compound, space group, functional, volume [Å³/atom]
IGZO (InGaZnO₄), R3m, PET-OMat-S (machine-learned potential), 12.2
Pt4GeSi3, Pm, PET-OMAD-S (machine-learned potential), 15.2